Simulation summary

- nickel ditelluride (Cmcm, orthorhombic): DFT-HSE06 (remark: doubtful: it includes the strain energy of another functional's geometry) formation energy -0.2 eV atom⁻¹ [measured: NiTe2 (P-3m1): formation enthalpy -21 kcal/mol (298 K)]
- RbZnInCl6 (P312): SevenNet-0 (machine-learned potential) formation energy -1.4 eV atom⁻¹
- Mo3SSe5 (Cm, monoclinic): optB88-vdW (remark: doubtful: it includes the strain energy of another functional's geometry) formation energy -0.7 eV atom⁻¹
- La2TiN2Te2 (I4/mmm): DFT (LDA) (remark: doubtful: it includes the strain energy of another functional's geometry) formation energy -1.7 eV atom⁻¹
- Cu3Ga (Fm-3m, cubic): WC formation energy -0.1 eV atom⁻¹
- YLuAu4O8 (I-4): SevenNet-l3i5 (machine-learned potential) formation energy -1.4 eV atom⁻¹
- LuPrSe3 (Cmcm, orthorhombic): PET-OMat-S (machine-learned potential) formation energy -1.9 eV atom⁻¹
- Sb2AsBi (I-42d): DFT (LDA) (remark: doubtful: it includes the strain energy of another functional's geometry) formation energy 0.1 eV atom⁻¹
- zinc fluorozirconate (P-31c, trigonal): DFT-r2SCAN formation energy -3.5 eV atom⁻¹
- C2NiSc (P4/nmm, tetragonal): DFT-PBEsol formation energy -0.4 eV atom⁻¹
- Ba2CaMgCd2N2As2 (Cm): PET-MAD-S 1.6 (machine-learned potential) formation energy -0.7 eV atom⁻¹
- chromium titanium aluminium carbide (P63/mmc, hexagonal): DFT-HSE06 (remark: doubtful: it includes the strain energy of another functional's geometry) formation energy -0.3 eV atom⁻¹
- In2GaAl2Sb5 (I-4m2): DFT-PBEsol formation energy -0.1 eV atom⁻¹
- AlAsIn2O6 (R3, rhombohedral): AM05 (remark: doubtful: it includes the strain energy of another functional's geometry) formation energy -1.7 eV atom⁻¹
- RbFeO6I (P312): DFT-r2SCAN (remark: doubtful: two programs disagree under PBEsol) formation energy -1.1 eV atom⁻¹
- Cl4Cs3Rb (Im-3m, cubic): rev-vdW-DF2 formation energy -2.2 eV atom⁻¹
- BaO6Rh2 (P-31m, trigonal): SevenNet-0 (machine-learned potential) formation energy -1.2 eV atom⁻¹
- FeGaMnMo (F-43m, cubic): PET-OMat-S (machine-learned potential) formation energy -0.1 eV atom⁻¹
- RbTlF2 (Amm2): PET-MAD-S 1.6 (machine-learned potential) formation energy -2.4 eV atom⁻¹
- CrF4Sr (I4/mcm, tetragonal), spins ferromagnetic: DFT-r2SCAN formation energy -3.5 eV atom⁻¹
- CN3NbZr3 (Amm2, orthorhombic): DFT-PBEsol formation energy -1.5 eV atom⁻¹
- N3NbTaV (P3m1, trigonal): DFT-PBEsol formation energy -1.1 eV atom⁻¹
- CuInSe4Sn (Imma, orthorhombic): WC formation energy -0.4 eV atom⁻¹
- Nb3Mo5 (P4/mmm): DFT-r2SCAN formation energy -0.1 eV atom⁻¹